anatase TiO2 in I41/amd, at 10 GPa by PET-MAD-S 1.6 (machine-learned potential) -> enthalpy with the P21/c phase taken as zero 56.60 meV per atom